At the r²SCAN+rVV10 level, GaN(0001), with NH2 on three in four of the top Ga atoms and NH3 on the rest, after replacing 1.0 NH2 per nm² by Cl (1.05 nm² cell) (remark: from a provisional projection; the polar slab has an unscreened field) shows a mean Cl-Ga ICOHP (added Cl bonded to 1 Ga) of -5.13 eV and a mean Cl-Ga bond order ICOBI (added Cl bonded to 1 Ga) of 0.63.